| formula | symmetry | functional | result |
|---|---|---|---|
| potassium tetrafluoroberyllate | Pnma | r2SCAN+rVV10 | lowest zone-centre optical mode frequency 60 1/cm; maximum zone-center phonon frequency with LO-TO splitting 911 1/cm |
| NbMo2NiB3 | Cmcm | r2SCAN+rVV10 | density 8.51 g/cc; energy relative to competing phases 0 meV/atom; atomization energy per atom 6.70 eV per atom; N(EF) 0.26 per eV per atom |
| TlNbCl6 | R-3 | hybrid DFT (HSE06) | theoretical Eg^dir 3.25 eV |
| Li3Ni5FeO9 | Imm2 | r2SCAN+U | density 5.45 g/cc; energy relative to competing phases 23 meV/atom; N(EF) 0.25 per eV per atom |
| Sc2(SeO3)3·3H2O | R3c | G₀W₀@r2SCAN (with r2SCAN's spin-orbit coupling added) | theoretical G0W0+SOC direct band gap 7.84 eV; theoretical difference between the direct and fundamental band gaps (G0W0+SOC) 0.02 eV |
| TaPdAu | Ama2 | DFT (r2SCAN) | total magnetic moment per atom 0.0 μB/atom |
| BaSnTeS | P4/nmm | r2SCAN+rVV10 | total magnetic moment per atom 0.0 μB/atom |
| Li2CrCl6 | P-31m | DFT (LDA) | absorption length at 30.4 nm (TDDFT) 201.6 nm; absorption length at 58.4 nm (TDDFT) 9.0 nm; TDDFT reflectance at 30.4 nm 0.33 %; TDDFT reflectance at 58.4 nm 12.2 %; attenuation length at λ = 30.4 nm normalized to its value at λ = 58.4 nm 22.5 |
| CuHgSeCl | Pbam | hybrid DFT (HSE06) | theoretical Eg^dir 1.84 eV |
| boron oxide | P61 | DFT (r2SCAN) | high-frequency dielectric constant 2.98; lowest optical phonon frequency 175 1/cm; maximum zone-center phonon frequency with LO-TO splitting 1398 1/cm; Reststrahlen band width (Re ε < 0) within 770–1250 cm⁻¹ 102 1/cm |
| Sr3Rh(CN)3 | P63/m | DFT (r2SCAN) | theoretical band gap Eg 1.0 eV |
| LuScW2N6 | C2/c | r2SCAN+rVV10 | formation energy -1.2 eV per atom |
| BeAsH | R3m | DFT (PBE) | theoretical Eg^dir 1.42 eV |
| CsLi2Cl3 | Cmcm | r2SCAN+rVV10 | V/N 26 Å³/atom |
| Rb3TlCl4 | P4/mmm | hybrid DFT (HSE06) | theoretical band gap Eg 4.7 eV |
| Ba2Pt2I | P63/mmc | DFT (LDA) | formation energy -1.1 eV per atom |